First-principles data

## Co1 Sn1 Zn1(010) slab [Ama2], slab thickness = 8.1 Å
MACE-MPA-0 (machine-learned potential) results
surface energy: 1.2 J/m^2